Crystal	Case	Functional	Remark	Result
bare (110) face of molybdenum	reaction hexyne → C6H9* + H* (by C-H scission; hexyne = 3-hexyne), surface cell area 1.12 nm²	rev-vdW-DF2//r2SCAN+rVV10	not checked against measurements	energy of the adsorbed products relative to the separated reactants, with surface annealing -4.16 eV
brookite TiO2	no external stress	HSE06 on r2SCAN+rVV10 geometries	the same calculation in r2SCAN+rVV10 missed its lab check; these methods wrongly put other TiO2 phases below rutile; the brookite cell's phonons weren't tested	total energy with respect to the rutile phase -40.8 meV per formula unit
the aqueous oxidation of the Ge-Si bond of GeH2(SiH3)-SiH3 (a cluster model of SiGe) by H2O2 with H3O⁺	3 further explicit waters, etchant at 1 mol/L, its parts already together, one-step oxidation	ωB97M-V/SMD//B3LYP-D4	this method missed its lab check; the change with temperature is unreliable; probably too high, as this functional overestimates saddles with a long O-O bond; ωB97M-V's barriers for Ge and SiGe are far above those from measured etch rates	Gibbs free energy barrier at 80 °C (largest rise from the reactants or any preceding minimum) 152.9 kJ/mol; log10 of the reaction rate per bond in 1/s from the Eyring equation at 80 °C with the preassociated etchant complex at 1 M -9.7
interstitial O in amorphous InGaZnO4 of low density (4.75 g/cm³)	at a site where it rests at charge 0 as a peroxide ion, with O bonded to In at 2.17 Å, In at 2.25 Å, and O bonded to Zn at 2.09 Å, In at 2.16 Å	HSE06 (relaxed in HSE06)	a learned potential made the glass; not checked against measurements, and a related check on crystals missed; one site in one model; includes a lasting rearrangement of the glass	(0/-) thermodynamic transition level below the conduction band edge 0.56 eV; (-/2-) thermodynamic transition level below the conduction band edge 1.48 eV; (0/2-) thermodynamic transition level above the valence band edge 1.80 eV; (0/-) thermodynamic transition level above the valence band edge 2.26 eV; (-/2-) thermodynamic transition level above the valence band edge 1.34 eV
Al$_2$SiO$_5$ (amorphous)	one H2O molecule, bottleneck geometry for a single cell: centre to nearest atom of the empty glass 1.54 Å, ring composition 4 Al, 2 Si and 6 O, shortest guest–glass separation H···O 1.48 Å	rev-vdW-DF2 on r2SCAN+rVV10 geometries	not checked against measurements; a learned potential made the glass; bonds of the glass change; for the intact gas, which may also react with the glass; a lower path may be missing	energy barrier for permeation from the gas phase to the highest saddle point on the most favourable path through the glass 0.59 eV; overall diffusion barrier along the optimal minimum-energy path (MEP) through the glass, referenced to the lowest-energy site 1.86 eV
gas-phase dissociative ionization e⁻ + SiH2(nBu) → SiH2⁺ + nBu + 2 e⁻	-	CCSD(T)//ωB97X-D3(BJ)	not checked against measurements	thermochemical onset at 0 K 11.70 eV
butanal adsorbed on hydroxylated α-Al2O3(0001), with 15.3 bridging OH per nm²	coverage 0.73 per nm², intact	r2SCAN+rVV10	-	length of the shortest O-H···O H-bond, measured from the surface H atom to the acceptor 2.00 Å; largest change in C–O bond distance upon adsorption 0.011 Å
surface-bound SiH$_3$OCH(CH$_3$)$_2$ on silicon-terminated C54-TiSi$_2$(111)	-	rev-vdW-DF2	-	ΔE$_{ZPE}$ upon adsorption 0.01 eV; total net Bader charge summed over the adsorbate atoms -0.14 e; work function shift on adsorption at 1 adsorbate per 1.36 nm² -0.18 eV; largest harmonic frequency of the adsorbed species 3018 cm⁻¹